DFT results

1. SnPb2Ge3Se6, freestanding sheet: HSE06 (remark: doubtful: it includes the strain energy of another functional's geometry) E_mix (reference: SnGeSe2 and PbGeSe2 sheets of the same type) -0.284 meV per atom